Relaxed structures from a DFT study of interstitial Na at the Lomer edge dislocation in C (Fd-3m)

They can include metastable forms and reference structures, such as a clean host or a free molecule. Learned potentials proposed many of the starting structures, and made any amorphous part.

The defect in the dipole's cell (C560Na, charge +1), relaxed in r2SCAN:
561
Lattice="12.608 -12.6352 -1.2587 12.6073 12.6352 1.2585 0 0 10.0687" pbc="T T T"
C 12.614 -11.268 0
C 13.984 -10.378 0
C 11.477 -10.329 0.001
C 12.909 -7.663 0
C 15.444 -7.69 0
C 7.975 -7.565 0.001
C 10.437 -7.627 0.001
C 11.687 -6.755 0
C 14.188 -6.77 0
C 16.748 -6.788 0.001
C 6.722 -6.732 0.001
C 9.223 -6.738 0.001
C 5.482 -4.229 0
C 7.962 -4.229 0
C 10.395 -4.131 0
C 12.859 -4.069 0
C 15.401 -4.037 0.002
C 18.003 -3.997 0.008
C 20.657 -3.997 0.008
C 6.722 -3.432 0
C 4.311 -3.303 0
C 9.132 -3.303 0
C 11.551 -3.188 0
C 14.052 -3.147 0.001
C 16.629 -3.093 0.005
C 19.33 -3.057 0.029
C 22.03 -3.093 0.005
C 5.923 -0.848 -0.001
C 7.52 -0.848 -0.001
C 0.992 -0.469 0
C 3.5 -0.544 0
C 9.943 -0.544 0
C 12.451 -0.469 0
C 14.976 -0.417 0.002
C 23.682 -0.417 0.002
C 17.564 -0.298 0.009
C 21.094 -0.298 0.009
C 12.474 -12.157 1.258
C 14.067 -9.483 1.258
C 11.564 -9.437 1.258
C 12.869 -8.56 1.258
C 15.412 -8.602 1.258
C 10.402 -8.499 1.258
C 6.722 -5.897 1.258
C 9.222 -5.891 1.258
C 11.684 -5.873 1.258
C 14.186 -5.863 1.258
C 16.746 -5.861 1.261
C 19.329 -5.857 1.259
C 5.469 -5.064 1.258
C 7.974 -5.064 1.258
C 10.433 -5 1.258
C 12.904 -4.966 1.258
C 15.438 -4.949 1.259
C 18.025 -4.918 1.262
C 6.722 -2.624 1.258
C 4.378 -2.437 1.258
C 9.065 -2.437 1.258
C 11.461 -2.296 1.258
C 13.968 -2.252 1.259
C 16.569 -2.186 1.26
C 22.09 -2.186 1.26
C 19.33 -2.085 1.258
C 5.637 -1.674 1.258
C 7.806 -1.674 1.258
C 3.318 -1.432 1.258
C 10.125 -1.432 1.258
C 12.596 -1.357 1.258
C 15.125 -1.305 1.259
C 23.533 -1.305 1.259
C 17.755 -1.189 1.258
C 20.903 -1.189 1.258
C 5.169 1.189 1.258
C 8.274 1.189 1.258
C 2.538 1.312 1.258
C 10.905 1.312 1.258
C 13.437 1.367 1.259
C 15.908 1.444 1.261
C 22.75 1.444 1.261
C 18.241 1.675 1.256
C 20.418 1.675 1.256
C 6.721 2.072 1.258
C 3.976 2.184 1.258
C 9.466 2.184 1.258
C 12.067 2.257 1.258
C 14.573 2.306 1.26
C 16.978 2.442 1.258
C 21.68 2.442 1.258
C 19.329 2.624 1.257
C 5.425 4.9 1.259
C 8.017 4.9 1.259
C 10.607 4.945 1.259
C 13.141 4.972 1.259
C 15.613 5.008 1.26
C 18.075 5.071 1.26
C 6.721 5.839 1.259
C 9.303 5.847 1.26
C 11.863 5.865 1.259
C 14.364 5.88 1.259
C 16.828 5.898 1.259
C 15.655 8.505 1.258
C 10.65 8.598 1.261
C 13.192 8.566 1.259
C 14.499 9.447 1.258
C 11.999 9.488 1.259
C 12.614 -11.269 2.515
C 13.984 -10.378 2.516
C 11.477 -10.329 2.514
C 12.909 -7.664 2.516
C 15.444 -7.691 2.516
C 7.975 -7.565 2.515
C 10.437 -7.627 2.515
C 11.686 -6.755 2.516
C 14.188 -6.771 2.516
C 16.747 -6.789 2.516
C 6.722 -6.732 2.515
C 9.223 -6.738 2.515
C 5.481 -4.229 2.516
C 7.962 -4.229 2.516
C 10.396 -4.13 2.516
C 12.861 -4.069 2.516
C 15.404 -4.035 2.516
C 18.01 -3.977 2.516
C 20.649 -3.978 2.516
C 6.722 -3.432 2.517
C 4.311 -3.303 2.517
C 9.132 -3.303 2.516
C 11.553 -3.188 2.516
C 14.056 -3.147 2.516
C 16.639 -3.091 2.516
C 22.019 -3.091 2.516
C 19.329 -3.002 2.516
C 5.923 -0.848 2.517
C 7.52 -0.848 2.517
C 0.988 -0.47 2.517
C 3.499 -0.545 2.517
C 9.944 -0.545 2.517
C 12.455 -0.47 2.517
C 14.987 -0.42 2.516
C 23.671 -0.42 2.516
C 17.598 -0.312 2.516
C 21.06 -0.312 2.516
C 5.001 0.312 2.517
C 8.442 0.312 2.517
C 2.396 0.427 2.517
C 11.046 0.427 2.517
C 13.577 0.479 2.516
C 16.088 0.553 2.516
C 22.57 0.553 2.516
C 18.527 0.845 2.516
C 20.131 0.845 2.516
C 6.721 2.996 2.517
C 4.042 3.088 2.517
C 9.401 3.088 2.517
C 11.983 3.152 2.517
C 14.487 3.198 2.516
C 16.915 3.308 2.516
C 21.743 3.308 2.516
C 19.329 3.433 2.516
C 5.409 3.967 2.517
C 8.034 3.967 2.517
C 10.639 4.033 2.517
C 13.181 4.075 2.516
C 15.649 4.137 2.516
C 18.088 4.233 2.516
C 20.57 4.233 2.516
C 16.829 6.744 2.517
C 9.305 6.774 2.519
C 11.865 6.772 2.517
C 14.366 6.763 2.517
C 15.617 7.635 2.517
C 8.026 7.717 2.521
C 10.612 7.686 2.518
C 13.147 7.669 2.517
C 14.589 10.339 2.517
C 12.083 10.384 2.517
C 13.455 11.278 2.517
C 12.478 -12.155 3.773
C 14.068 -9.483 3.774
C 11.566 -9.435 3.773
C 12.87 -8.559 3.774
C 15.412 -8.602 3.775
C 10.405 -8.494 3.772
C 6.722 -5.897 3.774
C 9.222 -5.891 3.774
C 11.684 -5.873 3.774
C 14.185 -5.863 3.774
C 16.746 -5.861 3.772
C 19.329 -5.857 3.773
C 5.469 -5.064 3.775
C 7.974 -5.064 3.775
C 10.433 -5 3.775
C 12.904 -4.966 3.774
C 15.438 -4.949 3.773
C 18.025 -4.918 3.771
C 6.722 -2.624 3.775
C 4.378 -2.437 3.775
C 9.065 -2.437 3.775
C 11.461 -2.296 3.775
C 13.968 -2.252 3.774
C 16.569 -2.186 3.773
C 22.09 -2.186 3.773
C 19.33 -2.085 3.775
C 5.637 -1.674 3.775
C 7.806 -1.674 3.775
C 3.318 -1.432 3.775
C 10.125 -1.432 3.775
C 12.596 -1.357 3.774
C 15.125 -1.305 3.774
C 23.533 -1.305 3.774
C 17.755 -1.189 3.774
C 20.903 -1.189 3.774
C 5.169 1.189 3.775
C 8.274 1.189 3.775
C 2.538 1.312 3.775
C 10.905 1.312 3.775
C 13.437 1.367 3.774
C 15.908 1.444 3.772
C 22.75 1.444 3.772
C 18.241 1.675 3.777
C 20.418 1.675 3.777
C 6.721 2.072 3.775
C 3.976 2.184 3.775
C 9.466 2.184 3.775
C 12.067 2.257 3.775
C 14.574 2.306 3.773
C 16.978 2.442 3.775
C 21.68 2.442 3.774
C 19.329 2.624 3.776
C 5.425 4.9 3.775
C 8.017 4.9 3.775
C 10.607 4.944 3.775
C 13.142 4.971 3.774
C 15.614 5.008 3.773
C 18.075 5.071 3.773
C 6.721 5.84 3.775
C 9.303 5.846 3.775
C 11.863 5.864 3.775
C 14.364 5.88 3.774
C 16.828 5.898 3.774
C 15.655 8.505 3.775
C 10.647 8.6 3.775
C 13.19 8.566 3.775
C 14.497 9.447 3.775
C 11.994 9.488 3.775
C 12.618 -11.267 5.032
C 13.986 -10.377 5.033
C 11.482 -10.324 5.031
C 12.909 -7.663 5.033
C 15.444 -7.69 5.033
C 7.976 -7.563 5.032
C 10.438 -7.626 5.032
C 11.687 -6.755 5.033
C 14.188 -6.771 5.033
C 16.748 -6.788 5.032
C 6.722 -6.731 5.033
C 9.224 -6.737 5.033
C 5.482 -4.23 5.033
C 7.962 -4.23 5.033
C 10.395 -4.131 5.033
C 12.858 -4.07 5.033
C 15.4 -4.037 5.031
C 18.003 -3.997 5.025
C 20.657 -3.997 5.025
C 6.722 -3.432 5.034
C 4.312 -3.303 5.033
C 9.132 -3.303 5.033
C 11.551 -3.189 5.033
C 14.051 -3.147 5.032
C 16.629 -3.093 5.028
C 19.33 -3.057 5.004
C 22.03 -3.093 5.028
C 5.923 -0.848 5.034
C 7.52 -0.848 5.034
C 0.992 -0.469 5.033
C 3.5 -0.544 5.033
C 9.943 -0.544 5.033
C 12.451 -0.469 5.033
C 14.976 -0.417 5.03
C 23.682 -0.417 5.03
C 17.564 -0.298 5.024
C 21.094 -0.298 5.024
C 5.001 0.312 5.034
C 8.442 0.311 5.034
C 2.398 0.428 5.033
C 11.045 0.428 5.033
C 13.573 0.48 5.032
C 16.074 0.563 5.027
C 22.584 0.563 5.027
C 18.519 0.847 5.041
C 20.139 0.847 5.041
C 6.721 2.995 5.034
C 4.042 3.088 5.033
C 9.401 3.088 5.033
C 11.983 3.152 5.033
C 14.485 3.2 5.031
C 16.909 3.316 5.029
C 21.749 3.316 5.029
C 19.329 3.441 5.03
C 5.409 3.967 5.033
C 8.034 3.967 5.033
C 10.639 4.033 5.033
C 13.181 4.076 5.032
C 15.646 4.141 5.03
C 18.086 4.238 5.031
C 20.572 4.238 5.031
C 16.829 6.744 5.033
C 9.305 6.774 5.031
C 11.865 6.772 5.033
C 14.366 6.762 5.033
C 15.617 7.635 5.033
C 8.026 7.717 5.029
C 10.613 7.686 5.032
C 13.147 7.669 5.033
C 14.589 10.339 5.033
C 12.083 10.384 5.033
C 13.455 11.278 5.033
C 19.331 -2.236 6.232
C 12.485 -12.154 6.292
C 14.068 -9.483 6.292
C 11.567 -9.434 6.292
C 12.871 -8.559 6.292
C 15.413 -8.602 6.292
C 10.405 -8.493 6.292
C 6.722 -5.897 6.292
C 9.222 -5.891 6.292
C 11.684 -5.873 6.292
C 14.185 -5.863 6.292
C 16.745 -5.863 6.29
C 19.329 -5.861 6.291
C 5.469 -5.064 6.292
C 7.974 -5.064 6.292
C 10.433 -5 6.292
C 12.903 -4.966 6.292
C 15.438 -4.949 6.291
C 18.023 -4.925 6.289
C 6.722 -2.624 6.292
C 4.379 -2.438 6.292
C 9.064 -2.438 6.292
C 11.456 -2.296 6.292
C 13.952 -2.251 6.291
C 16.523 -2.185 6.286
C 22.135 -2.185 6.286
C 5.637 -1.675 6.292
C 7.806 -1.675 6.292
C 3.32 -1.432 6.292
C 10.123 -1.432 6.292
C 12.588 -1.357 6.292
C 15.098 -1.302 6.29
C 23.56 -1.302 6.29
C 17.621 -1.16 6.267
C 21.036 -1.161 6.267
C 5.17 1.189 6.292
C 8.273 1.189 6.292
C 2.539 1.312 6.292
C 10.904 1.312 6.292
C 13.433 1.369 6.291
C 15.897 1.456 6.285
C 22.761 1.456 6.285
C 18.229 1.703 6.286
C 20.429 1.703 6.286
C 6.721 2.072 6.292
C 3.977 2.184 6.292
C 9.466 2.184 6.292
C 12.065 2.258 6.292
C 14.569 2.311 6.289
C 16.966 2.46 6.285
C 21.692 2.46 6.285
C 19.329 2.641 6.289
C 5.425 4.9 6.292
C 8.017 4.9 6.292
C 10.607 4.945 6.291
C 13.141 4.972 6.292
C 15.613 5.01 6.291
C 18.075 5.072 6.291
C 6.721 5.839 6.291
C 9.303 5.847 6.291
C 11.863 5.865 6.292
C 14.364 5.881 6.291
C 16.827 5.899 6.291
C 15.656 8.504 6.292
C 10.65 8.598 6.29
C 13.192 8.565 6.291
C 14.499 9.446 6.292
C 11.999 9.488 6.291
C 9.306 6.772 7.549
C 8.027 7.71 7.547
C 10.613 7.686 7.55
C 12.098 10.384 7.55
C 12.618 -11.267 7.552
C 13.986 -10.377 7.551
C 11.482 -10.324 7.554
C 12.909 -7.663 7.551
C 15.444 -7.69 7.551
C 7.976 -7.563 7.552
C 10.438 -7.626 7.552
C 11.687 -6.755 7.551
C 14.188 -6.77 7.551
C 16.748 -6.789 7.551
C 6.722 -6.731 7.552
C 9.224 -6.737 7.552
C 5.482 -4.23 7.551
C 7.961 -4.23 7.551
C 10.394 -4.131 7.551
C 12.857 -4.07 7.551
C 15.399 -4.036 7.551
C 18.002 -4.005 7.551
C 20.658 -4.006 7.551
C 6.722 -3.432 7.551
C 4.312 -3.303 7.551
C 9.131 -3.303 7.551
C 11.55 -3.188 7.551
C 14.048 -3.146 7.551
C 16.624 -3.087 7.551
C 19.33 -3.095 7.551
C 22.035 -3.088 7.551
C 5.923 -0.848 7.551
C 7.52 -0.848 7.551
Na 19.329 -0.841 7.551
C 0.998 -0.468 7.551
C 3.502 -0.544 7.551
C 9.941 -0.544 7.551
C 12.445 -0.468 7.551
C 14.955 -0.412 7.551
C 23.703 -0.413 7.551
C 17.446 -0.24 7.551
C 21.212 -0.241 7.551
C 5.001 0.311 7.551
C 8.441 0.311 7.551
C 2.4 0.428 7.551
C 11.043 0.428 7.551
C 13.566 0.481 7.551
C 16.046 0.577 7.551
C 22.612 0.577 7.551
C 18.429 0.935 7.551
C 20.229 0.934 7.551
C 6.721 2.995 7.551
C 4.042 3.088 7.551
C 9.401 3.088 7.551
C 11.982 3.152 7.551
C 14.484 3.201 7.551
C 16.908 3.319 7.551
C 21.75 3.319 7.551
C 19.329 3.446 7.551
C 5.409 3.967 7.551
C 8.034 3.967 7.551
C 10.638 4.033 7.551
C 13.18 4.077 7.551
C 15.645 4.143 7.551
C 18.085 4.24 7.551
C 20.573 4.24 7.551
C 16.829 6.744 7.551
C 11.865 6.772 7.551
C 14.367 6.762 7.551
C 15.618 7.635 7.551
C 13.148 7.669 7.55
C 14.594 10.339 7.55
C 13.462 11.278 7.55
C 12.478 -12.155 8.811
C 14.068 -9.483 8.81
C 11.566 -9.435 8.812
C 12.87 -8.559 8.811
C 15.413 -8.602 8.81
C 10.405 -8.494 8.813
C 6.722 -5.897 8.81
C 9.222 -5.891 8.81
C 11.684 -5.873 8.81
C 14.185 -5.863 8.81
C 16.745 -5.863 8.811
C 19.329 -5.861 8.811
C 5.469 -5.064 8.81
C 7.974 -5.064 8.81
C 10.433 -5 8.81
C 12.903 -4.966 8.81
C 15.438 -4.948 8.81
C 18.024 -4.925 8.813
C 6.722 -2.624 8.81
C 4.379 -2.437 8.81
C 9.064 -2.437 8.81
C 11.456 -2.296 8.81
C 13.952 -2.251 8.81
C 16.523 -2.185 8.815
C 22.135 -2.185 8.816
C 5.637 -1.674 8.81
C 7.806 -1.674 8.81
C 3.32 -1.432 8.81
C 10.123 -1.432 8.81
C 12.588 -1.357 8.81
C 15.098 -1.302 8.811
C 23.56 -1.302 8.812
C 17.621 -1.16 8.834
C 21.036 -1.161 8.835
C 5.17 1.189 8.81
C 8.273 1.189 8.81
C 2.539 1.312 8.81
C 10.904 1.312 8.81
C 13.433 1.369 8.811
C 15.897 1.456 8.816
C 22.761 1.456 8.816
C 18.229 1.703 8.816
C 20.429 1.703 8.816
C 6.721 2.072 8.81
C 3.977 2.184 8.81
C 9.466 2.184 8.81
C 12.065 2.258 8.81
C 14.568 2.311 8.812
C 16.966 2.46 8.817
C 21.692 2.46 8.817
C 19.329 2.641 8.813
C 5.425 4.899 8.809
C 8.017 4.899 8.81
C 10.607 4.945 8.81
C 13.141 4.972 8.81
C 15.613 5.01 8.811
C 18.075 5.072 8.811
C 6.721 5.838 8.809
C 9.303 5.846 8.81
C 11.862 5.865 8.81
C 14.364 5.881 8.81
C 16.827 5.899 8.81
C 15.656 8.504 8.81
C 10.652 8.599 8.81
C 13.194 8.565 8.81
C 14.501 9.447 8.809
C 12.003 9.489 8.81
C 19.331 -2.237 8.87
C 5.001 0.312 10.068
C 8.442 0.312 10.068
C 2.398 0.428 10.069
C 11.045 0.428 10.069
C 13.573 0.48 10.07
C 16.074 0.563 10.075
C 22.584 0.563 10.075
C 18.519 0.847 10.06
C 20.139 0.847 10.06
C 6.721 2.995 10.068
C 4.042 3.088 10.068
C 9.401 3.088 10.068
C 11.983 3.152 10.069
C 14.484 3.2 10.071
C 16.909 3.316 10.073
C 21.749 3.316 10.073
C 19.329 3.441 10.072
C 5.409 3.967 10.068
C 8.034 3.967 10.068
C 10.638 4.033 10.069
C 13.18 4.076 10.069
C 15.646 4.141 10.071
C 18.086 4.238 10.07
C 20.572 4.238 10.07
C 16.829 6.744 10.069
C 9.306 6.772 10.07
C 11.865 6.772 10.069
C 14.367 6.762 10.069
C 15.618 7.635 10.069
C 8.028 7.71 10.072
C 10.613 7.687 10.069
C 13.147 7.669 10.069
C 14.594 10.339 10.068
C 12.098 10.384 10.069
C 13.462 11.278 10.069
